DFT results

monoclinic Sn2La4O [P2_1/m] | DFT (r2SCAN) | density of states within about 0.4 eV of the Fermi energy: 0.745 states/eV per atom
Rb4CuSi2O7 [P-1], S substituting for O (site 3 of 4), 1 in 14 | SevenNet-0+D3(BJ) (machine-learned potential) | energy of substitution: 2.49 eV
hexagonal InAuHf [P-6m2], Ge incorporated on the In sublattice, sublattice concentration 1/12 | DFT (PBEsol) | energy of substitution: -0.36 eV
monoclinic ordered Ga0.5Al0.5P [C2], neutral antisite P on the Ga sublattice (site 1 of 4), 32-atom supercell, elemental reference states | DFT (r2SCAN) | defect formation enthalpy ΔHf: 3.06 eV
Rh3S8 [R-3] | PET-MAD-S 1.6 (machine-learned potential) | GH: 56.92 GPa | VRH Young's modulus: 142.5 GPa | C11: 167.8 GPa | C12: 54.01 GPa | C13: 67.24 GPa | C33: 149.4 GPa
tetragonal Ba5Ge2Bi [I4/mcm], neutral native Ba interstitial, calculated in a cell of 32 atoms | DFT (PBEsol) | density of states within about 0.4 eV of the Fermi energy: 0.720 states/eV per atom
orthorhombic Mg2GeO4 [Pbam] | DFT (PBEsol) | ΔEf: -2.35 eV per atom
orthorhombic ordered Cd0.375Zn0.625Se [Pmm2], neutral Zn vacancy (site 5 of 5), calculated in a cell of 32 atoms | DFT (r2SCAN) | mean outward relaxation of the nearest neighbours around the defect: -0.051 Å | greatest distance moved by any host atom: 0.126 Å
trigonal ordered WSe0.5Te1.5 [P-3m1], neutral H at an interstitial site, 48-atom supercell, elemental reference states | DFT (LDA) (remark: doubtful: it includes the strain energy of another functional's geometry) | defect formation enthalpy ΔHf: 0.36 eV
orthorhombic ZrPbO3 [Pbam], Ge incorporated on the Pb sublattice (8-fold site), sublattice concentration 1/8 | hybrid DFT (HSE06) | computed widest band gap in the vicinity of the Fermi level: 3.598 eV | computed HOMO-LUMO gap: 3.598 eV
trigonal Zn2AgAu2Ca [P-3m1] | DFT (LDA) | density of states within about 0.2 eV of the Fermi energy: 0.354 states/eV per atom
LuH2O2Cl [Pnma], Br substituting for Cl, 1 in 8 | MACE-MPA-0 (machine-learned potential) | energy of substitution: 0.56 eV
tetragonal Ni3IrY2As4 [P-4m2], neutral antisite Ir on the Ni sublattice (4-fold site), calculated in a cell of 30 atoms | DFT (r2SCAN) | mean outward relaxation of the nearest neighbours around the defect: 0.110 Å | greatest distance moved by any host atom: 0.184 Å
tetragonal RhMo2Ta3 [P4/mmm] | DFT (PBEsol) | density of states within about 0.2 eV of the Fermi energy: 0.673 states/eV per atom | GH: 79.76 GPa | VRH Young's modulus: 216.0 GPa | C11: 385.8 GPa | C12: 200.6 GPa | C13: 160.9 GPa
tetragonal InCuAg2Se4 [I-42m] | PET-OMAD-S (machine-learned potential) | ΔEf: -0.15 eV per atom
wurtzite InAs [P63mc], Se substituting for In, 1 in 18 | DFT (PBEsol) (remark: doubtful) | energy of substitution: 2.21 eV